Calculated properties

Within DFT-r2SCAN, NaAg3Bi3AuCr16O56 (space group I4, No. 79) is found to have an E_f of -1.59 eV per atom.
Within r2SCAN+U, the calcium vanadium oxide Ca3VO4 (space group Pm-3m, No. 221) is found to have a K_0 of 127 GPa.
Within DFT-r2SCAN, ZrRuPo (space group F-43m, No. 216) is found to have a total magnetic moment per atom of 0.00 Bohr magnetons per atom.
Ti6O7 (space group P3121) was studied in DFT-r2SCAN, where its density equals 4.80 g/cc, its formation energy ΔE_cp relative to the most competing phases equals 37 meV per atom, its atomisation energy per atom equals 6.60 eV per atom and its DOS at the Fermi level equals 0.24 per eV per atom.
Within DFT-r2SCAN, the (001) surface of Zr36Ni11BiN12 (space group Pm) (no spin) is found to have an E_surf of 1.74 J m⁻².
Ca3Sc8In3Se8S8 (space group R-3m, No. 166) was studied in r2SCAN+rVV10, where its total magnetic moment per atom equals 0.00 Bohr magnetons per atom.
RbTi5O4Te2 (space group P4/mmm, No. 123) was studied in DFT-PBEsol, where its K_0 equals 72 GPa.
Lu4Cu3Ag (space group Im-3m) was studied in DFT-r2SCAN, where its total magnetic moment per atom equals 0.00 Bohr magnetons per atom.
Within r2SCAN+D4, the (01-13) surface of hexagonal Sb2Te (space group P-3m1) is found to have a workfunction of 4.32 eV.
Within r2SCAN+rVV10, ordered SnTe0.75Se0.25 (space group Pm-3m, No. 221) is found to have a total magnetic moment per atom of 0.00 Bohr magnetons per atom.
Within HSE06+D3, Mg2Be2As2Te (space group R-3m) is found to have a calculated direct gap E_g^dir of 2.64 eV, a calculated band gap including spin-orbit coupling of 1.01 eV, a density of 4.65 g/cc and a formation energy ΔE_cp relative to the most competing phases of 43 meV per atom.
Within DFT-HSE06, KSr2Si3ON5 (space group P21/c, No. 14) is found to have a calculated energy band gap of 3.76 eV.